At the DFT (PBEsol) level, the Cs$_2$NaFeCl$_6$ double perovskite(1 1 0) surface (thickness t = 7.3 Å) shows a largest spin moment on one atom of 3.833 μB. According to HLE16, PbRuTeO$_6$ in P312, #149 has a largest spin moment on one atom of 1.616 μB.